- BaSrRh₂O₆ in P3m1, #156, (0001)-plane biaxial strain: +1.2%: r2SCAN DOS near E_F (about ±0.2 eV) 0.575 states/eV per atom, strain-induced change in total energy 1.766 meV per atom, average in-plane normal stress (+ tensile, − compressive) 1.909 GPa
- PdNb₂Te₆ in C2/m, #12, [010] axis strained uniaxially by -1.5%: r2SCAN DOS near E_F (about ±0.2 eV) 0.246 states/eV per atom
- PdPt₂AsTe in P2₁/m, #11: SG4 DOS near E_F (about ±0.2 eV) 0.486 states/eV per atom
- TiBi in Pm3̄m, #221: SCAN DOS near E_F (about ±0.2 eV) 1.265 states/eV per atom, average v_F 3.701 10⁵ m/s